DFT results

Formula, Space group, Case, Theory, Remark, Result
cubic boron nitride, -, "zinc substitutional on boron, charge state +1, 2 unpaired electrons", DFT-r2SCAN, "rough, as its spin state depends on the k-points; sensitive to a small gap between the defect's levels", on-site IFC of Zn (softest axis) 24.2 eV/Å²; on-site force constant of Zn along the intermediate principal axis 24.2 eV/Å²; Zn self-force constant along the stiffest principal axis 32.7 eV/Å²
bixbyite In₂O₃, -, "Zn_{In} center, In position of site symmetry C2, defect charge -1", DFT-r2SCAN, -, on-site IFC of Zn (softest axis) 4.8 eV/Å²; on-site force constant of Zn along the intermediate principal axis 7.3 eV/Å²; Zn self-force constant along the stiffest principal axis 8.2 eV/Å²
cubic AlAs, -, "Zn_{Al} center, in the q = -1 charge state", DFT-r2SCAN, -, isotropic on-site force constant of Zn 6.6 eV/Å²
zinc blende SiC, -, "Znᵢ center, in the q = +2 charge state", DFT-HSE06, -, isotropic on-site force constant of Zn 21.9 eV/Å²
zinc blende GeSi, F4̄3m, "Zn_{Ge} center, ordered cell, defect charge -2", DFT-r2SCAN, -, isotropic on-site force constant of Zn 9.6 eV/Å²
diamond (C), -, "Znᵢ center, -1 charge state with 1 unpaired e⁻", DFT-HSE06, "from a small supercell, whose images affect the defect strongly", on-site IFC of Zn (softest axis) 33.0 eV/Å²; on-site force constant of Zn along the intermediate principal axis 38.9 eV/Å²; Zn self-force constant along the stiffest principal axis 51.9 eV/Å²
2H-AlN, -, "Znᵢ center, uncharged", DFT-PBEsol, -, on-site IFC of Zn (softest axis) 9.2 eV/Å²; on-site force constant of Zn along the intermediate principal axis 11.2 eV/Å²; Zn self-force constant along the stiffest principal axis 25.1 eV/Å²